DFT results

Q: What does r²SCAN with HSE06 band edges give for Ge(Si) in N2 O1 Si2 (Cmc2₁, no. 36) (at the chemical potential limit most favorable to the defect)?
A: The defect formation energy with E_F halfway between the VBM and CBM is 1.48 eV.

Q: What does r²SCAN with HSE06 band edges give for Al(Si) in Ag1 Ba2 Si3 (Fddd, no. 70) (Wyckoff position 32h (0.11, 0.3, 0.88), at the chemical potential limit most favourable to the defect)?
A: The defect formation energy with E_F halfway between the VBM and CBM is 0.43 eV.

Q: What does r²SCAN with HSE06 band edges give for Cu(Ti) in Cu2 Se3 Ti1 (C2/m, no. 12) (at the chemical potential limit most favorable to the defect) (remark: further charges may be stable)?
A: The defect formation energy with E_F halfway between the VBM and CBM is 1.08 eV.

Task: estimate the r²SCAN+rVV10 with HSE06 band edges result for Baᵢ in Ba1 S4 Tb2 (Pnma, no. 62) (at the chemical potential limit most favorable to the defect) (remark: further charges may be stable).
Answer: defect formation energy with E_F halfway between the VBM and CBM 2.46 eV

Task: estimate the r²SCAN with HSE06 band edges result for V(O) in orthorhombic Y₂TiO₅ (Pnma, no. 62) (growth environment most conducive to this defect, lattice site 4c (0.27, 0.25, 0.38)) (remark: further charges may be stable).
Answer: defect formation energy with E_F halfway between the VBM and CBM -1.36 eV

Task: estimate the r²SCAN+rVV10 with HSE06 band edges result for Ge(Sb) in Ge1 Sb2 Te4 (R3m, no. 160) (at (0, 0, 0.24) on Wyckoff site 3a, growth optimized to form this defect) (remark: Its formation energy is below zero at every Fermi level, so either the crystal takes up this defect in bulk, or a competing phase that would limit it isn't listed).
Answer: defect formation energy with E_F halfway between the VBM and CBM -0.47 eV

Task: estimate the r²SCAN with HSE06 band edges result for V(O) in Ca1 Ga4 O7 (C2/c, no. 15) (Wyckoff position 4e (0, 0.46, 0.25), at the chemical potential limit most favorable to the defect) (remark: further charges may be stable).
Answer: defect formation energy with E_F halfway between the VBM and CBM 0.13 eV

Task: estimate the r²SCAN with HSE06 band edges result for Fᵢ in Ba1 F5 Ga1 (P2₁2₁2₁, no. 19) (at the chemical potential limit most favorable to the defect).
Answer: defect formation energy with E_F halfway between the VBM and CBM 1.07 eV

Task: estimate the r²SCAN+rVV10 with HSE06 band edges result for Ba on Rb's site in Rb2Mg5As4 (Cmcm) (in the growth that favours it most).
Answer: defect formation energy with E_F halfway between the VBM and CBM 0.13 eV

Q: What does r²SCAN+rVV10 with HSE06 band edges give for Hᵢ in Ag1 Al1 Cd1 Te3 (Cm, no. 8) (at the chemical potential limit most favorable to the defect)?
A: The defect formation energy with E_F halfway between the VBM and CBM is 1.40 eV.

Q: What does r²SCAN with HSE06 band edges give for Pm on Ti's site in brookite TiO2 (Pbca) (in the growth that favours it most)?
A: The defect formation energy with E_F halfway between the VBM and CBM is 2.42 eV.

Q: What does r²SCAN+rVV10 with HSE06 band edges give for Si(Ga) in defect chalcopyrite ZnGa₂Te₄ (Wyckoff site 2b, x = 0, y = 0, z = 0.5, growth conditions minimizing the defect formation energy)?
A: The defect formation energy with E_F halfway between the VBM and CBM is 0.67 eV.